Computed values

Zr6BeB11 (P-62m) by r2SCAN => net magnetic moment μ 0.00 Bohr magnetons per atom
V2MoSi (P4_2/mmc), spin-orbit: if heavy by linear response in r²SCAN => total EPC strength 0.41
La4PtSe3 (Cmmm) by r²SCAN+rVV10 => net magnetic moment μ 0.00 Bohr magnetons per atom
BeCdAs4 (Pc), carriers: holes, per-atom: 0.1 by r2SCAN => r2SCAN superconducting transition temperature at a doping of 0.1 holes per atom 7.6 K, anisotropic T_c at a doping of 0.1 holes per atom (r2SCAN) 8.6 K, electron-phonon coupling strength calculated with r2SCAN at a hole concentration of 0.1 per atom 0.89, Allen–Dynes log-average phonon frequency (0.1 holes/atom, r2SCAN) 12.1 meV
Ti2NbC2N (P6_3/mmc) by PBEsol => net magnetic moment μ 0.00 Bohr magnetons per atom
AgRh3Se8 (R-3) by r²SCAN+rVV10 => net magnetic moment μ 0.00 Bohr magnetons per atom
Tl2CuO4 (I4_1/a) by r²SCAN+U => formation energy from the elements -0.71 eV per atom
Ge4O3S5 (P2) by r2SCAN => calculated density 3.28 g/cc, formation energy with respect to competing phases 88 meV/atom, atomisation energy per atom 4.08 eV per atom
TaW3O9F3 (R3m), no spin by r2SCAN => calculated density 6.70 g/cc, atomisation energy per atom 6.38 eV per atom, electronic DOS g(E_F) 0.181 per eV per atom
SrSe3 (Pca2_1) by r²SCAN+rVV10 => formation energy from the elements -1.15 eV per atom
ordered Mg0.25Zn0.75O(230) surface (Pmn2_1) by r2SCAN => specific surface energy 1.23 J/m2
LuNiZnGe2 (I-4m2) by PBEsol => formation energy from the elements -0.52 eV per atom